Simulation summary

When CGe5 (I-4m2) is calculated with GFN1-xTB (tight binding), the density of states within about 0.2 eV of the Fermi level is 0.059 states/eV per atom. When MoIrGe (molybdenum iridium germanide) (F-43m) is calculated with LDA, the density of states within about 0.2 eV of the Fermi level is 0.765 states/eV per atom and the mean Fermi velocity is 3.659 10⁵ m/s. We ran PET-MAD-S 1.6 (machine-learned potential) on the La-Ag-Cu-Zn compound LaAgCuZn3 (P-6m2) and found that its elastic constant C44 is 43.01 GPa, its Poisson's ratio (Hill average) is 0.310, its longitudinal speed of sound in a polycrystal is 4.136 km/s, its transverse speed of sound in a polycrystal is 2.170 km/s and its elastic Debye temperature is 276.9 K. When LiNa2RbSSe (Imm2) is calculated with HSE, the computed smallest direct gap is 2.729 eV and the hole mass (harmonic mean over directions) is 0.880 m_e. When BaPb3S2Se4Sr2 (C2) is calculated with HSE, the density is 6.030 g/cm³, the mean distance to the nearest neighbour is 3.035 Å, the lattice constant a is 7.631 Å, the lattice constant b is 13.21 Å, the lattice constant c is 7.626 Å and the β of the conventional cell is 109.7 °. When CsCaP (cesium calcium phosphide) (P4/nmm) (at a pressure of 2 GPa) is calculated with HSE, the computed band gap is 2.32 eV. We ran rVV10 on GaIn2SbTe6 (Pm) and found that its density of states within about 0.2 eV of the Fermi level is 0.369 states/eV per atom. We ran GGA-PBEsol on Al2ScGaN4 (aluminum scandium gallium nitride) (R3m) and found that its bulk modulus is 239 GPa.